Calculated properties

- Ba3SrHf2Se8 (space group Pm): GGA-PBEsol (remark: doubtful: the cell and its end members may not have kept one structure) mixing enthalpy with respect to P21/m Ba2HfSe4 and P21/m Sr2HfSe4 0.225 meV per atom